Computed values

- crystalline HfC/a-ZrO<sub>2</sub> interface, interfacial oxygen 2 nm⁻²: DFT (r2SCAN) (remark: a learned potential made the glass) work function of the separated electrode 5.421 eV, work of separation with slabs frozen at the interface geometry 3.584 J/m2
- largely disordered Mg<sub>3</sub>Pt/a-Al<sub>2</sub>O<sub>3</sub> interface, interfacial oxygen 2 nm⁻²: DFT (r2SCAN) (remark: a learned potential made the glass) work function of the separated electrode 3.663 eV, work of separation with slabs frozen at the interface geometry 2.808 J/m2
- crystalline V<sub>3</sub>TaN<sub>4</sub>/a-ZrO<sub>2</sub> interface, interfacial oxygen 2 nm⁻²: DFT (r2SCAN) (remark: a learned potential made the glass) work function of the separated electrode 4.756 eV, work of separation with slabs frozen at the interface geometry 3.452 J/m2
- crystalline Al/a-HfSiO<sub>4</sub> interface: DFT (r2SCAN) (remark: a learned potential made the glass) work function of the separated electrode 4.129 eV, work of separation with slabs frozen at the interface geometry 1.353 J/m2
- crystalline NiPt on amorphous HfO2 with 7 O/nm² between them: DFT (r2SCAN) (remark: a learned potential made the glass) work function of the separated electrode 6.219 eV, work of separation with slabs frozen at the interface geometry 1.979 J/m2
- crystalline IrNi/a-Al<sub>2</sub>O<sub>3</sub> interface, interfacial oxygen 2 nm⁻²: DFT (r2SCAN) (remark: a learned potential made the glass) work function of the separated electrode 5.665 eV, work of separation with slabs frozen at the interface geometry 1.461 J/m2
- Ti/a-HfSiO<sub>4</sub> interface: DFT (r2SCAN) (remark: a learned potential made the glass) work function of the separated electrode 3.510 eV, work of separation with slabs frozen at the interface geometry 3.519 J/m2
- Cr/a-ZrO<sub>2</sub> interface: DFT (r2SCAN) (remark: a learned potential made the glass) work function of the separated electrode 4.088 eV, work of separation with slabs frozen at the interface geometry 3.356 J/m2
- crystalline W on amorphous HfSiO4 with 4.5 O/nm² between them: DFT (r2SCAN) (remark: a learned potential made the glass) work function of the separated electrode 5.061 eV, work of separation with slabs frozen at the interface geometry 1.439 J/m2
- Pt3Nb on amorphous Al2O3: DFT (r2SCAN) (remark: a learned potential made the glass) work function of the separated electrode 4.679 eV, work of separation with slabs frozen at the interface geometry 1.799 J/m2
- crystalline TaTiN<sub>2</sub>/a-HfO<sub>2</sub> interface: DFT (r2SCAN) (remark: a learned potential made the glass) work function of the separated electrode 2.850 eV, work of separation with slabs frozen at the interface geometry 2.117 J/m2
- crystalline TaWN<sub>2</sub>/a-HfO<sub>2</sub> interface, interfacial oxygen 4.5 nm⁻²: DFT (r2SCAN) (remark: a learned potential made the glass) work function of the separated electrode 6.036 eV